compound  space group  theory  result
MnCeCl6  P2/c  hybrid DFT (HSE06)  magnetic moment per atom 0.00 μ_B/atom
ScSbF6  C2  r2SCAN+rVV10  average volume per atom 16.1 Å³ per atom